DFT results

r2SCAN+SOC gives FePd2Pt3 (Cmmm) a Fe orbital magnetic moment (spin quantization axis along c) of 0.084 μ_B and a m_orb(Fe) for M ∥ a of 0.073 μ_B.

r2SCAN+SOC gives Mn4FeNi15 (P4/mmm) a Fe orbital magnetic moment (spin quantization axis along c) of 0.050 μ_B and a m_orb(Fe) for M ∥ a of 0.049 μ_B.

r2SCAN+SOC predicts that vanadium cobalt silicide (V2Co3Si) (P63/mmc) has a Co orbital magnetic moment (spin quantization axis along c) of 0.038 μ_B.

r2SCAN+SOC predicts that sodium manganese titanium selenide (Na2Mn2TiSe6) (C2/m) has a m_orb(Mn) for M ∥ [−0.19 0.16 1] of 0.024 μ_B and a m_orb(Mn) for M ∥ [1 0.35 0.31] of 0.020 μ_B.

r2SCAN+SOC predicts that the Cr-Rh-Cu-Al compound CrRh4CuAl2 (P4/mmm) has a m_orb(Cr) for M ∥ a of -0.003 μ_B and a Cr orbital magnetic moment (spin quantization axis along c) of 0.003 μ_B.

r2SCAN+SOC predicts that nickel zirconium silicide (Ni2ZrSi) (P63/mmc) has a Zr orbital magnetic moment (spin quantization axis along c) of 0.002 μ_B and a m_orb(Zr) for M ∥ a of 0.002 μ_B.

r2SCAN+SOC predicts that yttrium zirconium manganese germanide (YZrMn4Ge4) (P4/mmm) has a Mn orbital magnetic moment (spin quantization axis along c) of 0.011 μ_B and a m_orb(Mn) for M ∥ a of 0.018 μ_B.

r2SCAN+SOC predicts that the La-Ni-Pd compound LaNi4Pd8 (I4/mmm) has a La orbital magnetic moment (spin quantization axis along c) of -0.010 μ_B.

r2SCAN+SOC gives the Fe-Pd-Bi compound FePd6Bi (Fm-3m) an orbital magnetic moment of iron with spins along [1 1 −1] of 0.075 μ_B, an orbital magnetic moment of palladium with spins along [1 1 −1] of 0.020 μ_B and an orbital magnetic moment of iron with spins along [1 −1 0] of 0.061 μ_B.

r2SCAN+SOC gives the Co-Ir compound Co3Ir (I4/mmm) an Ir orbital magnetic moment (spin quantization axis along c) of 0.141 μ_B and a m_orb(Ir) for M ∥ a of 0.146 μ_B.

r2SCAN+SOC predicts that thallium strontium manganese chloride (TlSrMnCl5) (C2/c) has a m_orb(Mn) for M ∥ [1 0 −0.05] of 0.005 μ_B and a Mn orbital magnetic moment (spin quantization axis along b) of 0.004 μ_B.

r2SCAN+SOC gives MnNi12Si3 (P4/mmm) a Mn orbital magnetic moment (spin quantization axis along c) of 0.012 μ_B and a m_orb(Mn) for M ∥ a of 0.014 μ_B.

r2SCAN+SOC gives the Nb-Co-Ru compound NbCoRu (C2/m) a m_orb(Nb) for M ∥ [−0.18 0.08 1] of 0.002 μ_B, a m_orb(Co) for M ∥ [−0.18 0.08 1] of 0.057 μ_B, a m_orb(Nb) for M ∥ [0.28 1 0.17] of 0.000 μ_B and a m_orb(Co) for M ∥ [0.28 1 0.17] of 0.061 μ_B.

r2SCAN+SOC gives manganese platinum telluride (MnPt2Te6) (C2/m) a m_orb(Mn) for M ∥ [−0.53 0 1] of 0.056 μ_B, a m_orb(Pt) for M ∥ [−0.53 0 1] of 0.005 μ_B and a Pt orbital magnetic moment (spin quantization axis along b) of -0.001 μ_B.

r2SCAN+SOC predicts that As2C2MnTi3 (P3m1) has a Mn orbital magnetic moment (spin quantization axis along c) of 0.012 μ_B and a m_orb(Mn) for M ∥ a of 0.015 μ_B.

r2SCAN+SOC gives strontium chromium boride (SrCr2B6) (Immm) an orbital magnetic moment of chromium with spins along [3 −2 0] of -0.009 μ_B.

r2SCAN+SOC gives InCrTe2 (R3m) an In orbital magnetic moment (spin quantization axis along c) of -0.004 μ_B, a Cr orbital magnetic moment (spin quantization axis along c) of 0.028 μ_B, a m_orb(In) for M ∥ a of 0.000 μ_B and a m_orb(Cr) for M ∥ a of 0.016 μ_B.

r2SCAN+SOC gives the Ni-Pd-Cu compound NiPd2Cu2 (C2/m) a Pd orbital magnetic moment (spin quantization axis along b) of 0.010 μ_B, a m_orb(Ni) for M ∥ a of 0.068 μ_B and a m_orb(Pd) for M ∥ a of 0.009 μ_B.

r2SCAN+SOC gives the V-Mn-Ga compound V4MnGa (P4/mmm) a Mn orbital magnetic moment (spin quantization axis along c) of 0.008 μ_B and a m_orb(Mn) for M ∥ a of 0.008 μ_B.

r2SCAN+SOC gives WNi5Pt6 (Immm) a m_orb(W) for M ∥ a of 0.002 μ_B.

r2SCAN+SOC predicts that radium chromium nitride (RaCrN3) (P21/m) has a m_orb(Cr) for M ∥ [−0.03 0 1] of -0.008 μ_B.

r2SCAN+SOC gives Fr2MnCl6 (Fm-3m) a Mn orbital magnetic moment (spin quantization axis along c) of 0.004 μ_B and a m_orb(Mn) for M ∥ a of 0.004 μ_B.

r2SCAN+SOC predicts that Fe2MnGa (Immm) has a Fe orbital magnetic moment (spin quantization axis along c) of 0.049 μ_B, a Mn orbital magnetic moment (spin quantization axis along c) of 0.009 μ_B, a Fe orbital magnetic moment (spin quantization axis along b) of 0.050 μ_B and a Mn orbital magnetic moment (spin quantization axis along b) of 0.016 μ_B.

r2SCAN+SOC predicts that cerium cobalt silicide (CeCo9Si4) (I4/mcm) has a Si orbital magnetic moment (spin quantization axis along c) of -0.003 μ_B and a m_orb(Si) for M ∥ a of -0.002 μ_B.